{"compound": "K2IBr3", "space_group": "C2/m", "method": "r2SCAN meta-GGA", "remark": "doubtful", "hole mass (harmonic mean over directions) [m_e]": 3.065}
{"compound": "intermetallic Au3Ag5", "space_group": "I-4m2", "system": "(1 0 0) surface, 4.1 Å film", "method": "HISS", "work function [eV]": 4.59}
{"compound": "intermetallic CoPt2Ni", "space_group": "Pmm2", "system": "(1 1 0) surface, 8.6 Å film", "method": "r2SCAN meta-GGA", "density of states within about 0.2 eV of the Fermi level [states/eV per atom]": 0.884, "spin polarisation near the Fermi level [%]": -62.53, "largest spin moment on one atom [μB]": 2.222}
{"compound": "ordered Cd0.6Zn0.4Se0.2Te0.8", "space_group": "R3m", "system": "(11-20) surface, 8.8 Å film", "method": "DFT (PBEsol)", "electron affinity [eV]": 3.86}
{"compound": "Cd2Zn4SSe5", "space_group": "Cm", "method": "HSE06 hybrid DFT", "volume [Å³ per atom]": 24.4}
{"compound": "CuCdHgAlSe4", "space_group": "I-4", "method": "MACE-MPA-0 (machine-learned potential)", "elastic constant C44 [GPa]": 26.09, "highest zone-centre vibration of the computed cell [cm⁻¹]": 320.5, "energy of mixing from CuHg2AlSe4 and CuCd2AlSe4 in the I-4 structure [meV/atom]": 0.020, "Poisson's ratio (Hill average)": 0.340, "longitudinal speed of sound in a polycrystal [km/s]": 3.546, "transverse speed of sound in a polycrystal [km/s]": 1.748}
{"compound": "ZrTi2Ir2RhIn3", "space_group": "Amm2", "method": "HSE06 hybrid DFT", "computed band gap [eV]": 0.00}
{"compound": "ordered Ga0.8Al0.2Sb", "space_group": "I-4m2", "system": "(1 0 0) surface, 6.5 Å film", "method": "DFT-LDA", "remark": "doubtful: it includes the strain energy of another functional's geometry", "surface energy [J/m²]": 0.68}
{"compound": "intermetallic MnFe4PtNi2", "space_group": "Cm", "method": "HSE06 hybrid DFT", "computed band gap [eV]": 0.00}
{"compound": "SbAsTe3", "space_group": "C2/m", "system": "sheet, 1 layer", "method": "r2SCAN+D3(BJ)", "ionization energy [eV]": 4.83}
{"compound": "GeS2 (germanium disulphide)", "space_group": "I-42d", "system": "lithium on the germanium site, 1 in 10", "method": "HSE06 hybrid DFT", "computed widest gap near the Fermi level [eV]": 2.415, "computed gap between filled and empty levels [eV]": 0.000, "net spin moment of the cell [μB]": 3, "largest spin moment on one atom [μB]": 0.385, "expt.": "undoped GeS2 (phase not stated): band gap = 3.4 eV"}
{"compound": "intermetallic IrIn3", "space_group": "Pnma", "system": "(0 1 0) surface, 4.2 Å film", "method": "r2SCAN meta-GGA", "remark": "doubtful: it includes the strain energy of another functional's geometry", "surface energy [J/m²]": 0.97}